DFT results

formula; space group; case; functional; remark; result
HfO2 in the polar orthorhombic Pca2_1 structure with Se substituted on 1.56% of the anion sites; -; Hf32O63Se supercell, cell shape and volume relaxed to zero stress; r2SCAN; not checked against measurements; "Hill bulk modulus, B_H 213 GPa; Hill shear modulus, G_H 112 GPa"
dried amorphous SiO2 substrate with exposed, strained silicon sites and 1.4 × 10¹⁴ free OH groups per cm²; -; C atom (bonded to H and 2 C, and to Si of the surface) of intact adsorbed MgCp2, at a coverage of 0.69/nm²; r2SCAN on r2SCAN+rVV10 geometries; "one small patch, and a learned potential made the glass; the surface is metastable, as it has a lower form; partly dissociated, with a bond stretched by over 18%; at best metastable, as a reacted form is lower"; "Bader effective charge of carbon in the ground state -0.56 e; Bader charge on C in the core-hole state, including the charge of the hole -1.37 e; Bader electron gain ΔN of the adsorbate in response to core ionization (overestimates the transferred charge) 0.18"
interstitial H in amorphous In-La oxide (In:La = 5:1); -; -; DD-PBE0; "a learned potential made the glass; not checked against measurements"; "standard deviation over sites of the lowest single-hop barrier for proton transfer to another O, charge +1 0.31 eV; standard deviation among sites of the lowest barrier to a single H jump between cations, q = -1 0.19 eV"
monoclinic hafnium oxide; -; Sc-on-Hf substitution paired with a W-on-Hf substitution, lowest-energy structure taken separately for each charge; DD-r2SCAN; not checked against measurements; "trap level E_t − E_v (0/-) 4.06 eV; d(E_T − E_V)/dp, 0/-1 level 20 meV/GPa; d[E_C − ε(0/-1)]/dP -13 meV/GPa"
amorphous oxide with a metal composition of In:Ga:Zn = 1:2:1; -; O atom (neighbours Ga at 1.84 Å (which has 5 O), Ga at 1.86 Å (4 O), In at 2.15 Å (5 O)), non-defective cell, melt-quench realization 6, spectrum broadened by 1 eV, photon energies calibrated using the experimental ZnO peak; r2SCAN with a full core hole; "such values missed their lab check; a learned potential made the glass"; "O K-edge XANES onset energy at σ = 0.25 Mb 532.57 eV; centroid energy of the O K-edge absorption spectrum between 528 and 548 eV 538.58 eV; O K-edge XAS peak position (1st of 3 peaks) 534.3 eV; photon energy of O K-edge absorption peak 2 of 3 537.4 eV; O K-edge XANES peak position (peak 3 of 3) 547.3 eV"
H adatom on W(211); -; -; transition-state theory on PBEsol; the same calculation in r2SCAN+rVV10 missed its lab check on barriers; "single-path hopping rate in the second most favourable direction at 25 °C 35 s⁻¹; single-path hopping rate in the second most favourable direction at 100 °C 7300 s⁻¹; single-path hopping rate in the second most favourable direction at 250 °C 3.3e+06 s⁻¹; single-path hopping rate in the second most favourable direction at 400 °C 1e+08 s⁻¹"
amorphous oxide with a metal composition of In:Ga:Zn = 1:1:4; -; "O atom (bonded to 1 In and 3 Zn; 2.91 Å from the defect) at an O vacancy with one H 4.2 Å away (charge -1; as H on metal; the missing O was bonded to 4 Zn; the metals nearest to the vacant site are Zn at 1.5 Å, Zn at 1.7 Å, In at 2.1 Å, Zn at 2.7 Å and Zn at 3.3 Å)"; LAK on r2SCAN geometries; "such values missed their lab check; a learned potential made the glass; it may ionize in a larger cell; metals trap two of the electrons, and in HSE06 such forms are almost never as stable as charge +1; the sign means little, as η is near 1"; ¹⁷O quadrupole coupling C_Q (eQV_zz/h) -2.70 MHz
Mg adatom on Fe(100); -; -; transition-state theory on RPBE; "the same calculation in r2SCAN+rVV10 missed its lab check on barriers; the prefactor is assumed, and may be tenfold off"; "per-path rate constant for adatom exchange with a surface atom at 25 °C 80 s⁻¹; per-path rate constant for adatom exchange with a surface atom at 100 °C 11000 s⁻¹; per-path rate constant for adatom exchange with a surface atom at 250 °C 3e+06 s⁻¹; per-path rate constant for adatom exchange with a surface atom at 400 °C 6.7e+07 s⁻¹"
amorphous ternary oxide containing indium and zinc in a mole ratio of 1 to 5; -; "O atom (of a hydroxyl; neighbours Zn at 2.06 Å (which has 4 O), Zn at 2.07 Å (4 O), Zn at 2.09 Å (4 O); H at 0.970 Å; 0.97 Å from the defect) at interstitial H (charge +1; as a hydroxyl; nearest metals Zn at 2.4 Å, Zn at 2.5 Å, Zn at 2.5 Å, Zn at 2.6 Å and Zn at 2.7 Å)"; LAK with a full core hole on r2SCAN geometries; "such values missed their lab check; a learned potential made the glass; includes a lasting rearrangement of the glass"; "defect-induced shift of the same atom's O K-edge onset 1.08 eV; E_centroid(with defect) − E_centroid(without defect) for the same atom's O K-edge absorption 0.78 eV"
a-Al2O3/a-InGa3Zn2O8 stack; -; "Al atom (bonded to 4 O at 1.81 to 1.93 Å and 1 N at 1.84 Å; bonded to the added N; 3.4 Å into the amorphous Al2O3 from the interface) at an O vacancy with added N (charge 0; spin moment 1 μB; 5.2 Å into the amorphous Al2O3 from the interface) in a stack"; PBEsol ΔSCF on HSE06 geometries; "atoms' shifts narrowly missed their lab check; one small model of the interface; the mean of any spin-split line; includes a wider rearrangement of the stack; the frozen core made Al's shifts 12% off in test molecules"; Al 2p core-level shift relative to the same atom in the defect-free structure -0.88 eV
alpha-alumina; R-3c; Ca-on-Al substitution paired with a Si-on-Al substitution, charge -2, atom: Si with 3 O at 1.67 to 1.74 Å, part of the defect; r2SCAN; -; ground-state partial charge on silicon from Bader analysis 1.75 e
antipolar orthorhombic (Pbca) ZrO2; -; clamped to the polar phase's (011) plane at -1% biaxial strain, in its own lowest orientation; LDA; not checked against measurements; "shortest pseudocubic lattice parameter 4.993 Å; second-longest pseudocubic lattice parameter 5.028 Å; max(a_pc, b_pc, c_pc) 5.161 Å"